Task: estimate the rVV10 result for monoclinic GeSeTe (space group C2/m).
Answer: lowest zone-center optical phonon frequency (negative if imaginary) 48.28 cm-1